Calculated properties

## defect chalcopyrite ZnAl2Te4, indium at the zinc position, in the growth that favours it most
r²SCAN+rVV10 with HSE06 band edges results
remark: further charges may be stable
defect formation energy at the valence band maximum (q = +1): -0.96 eV
defect formation energy at the valence band maximum (q = 0): 0.87 eV
defect formation energy at the valence band maximum (q = -1): 2.70 eV

## CsNiI3 (P63/mmc, hexagonal), (11-20) facet, top layer a half layer of CsNiI, then I, from the bulk band edges
HSE results
ionization energy: 5.63 eV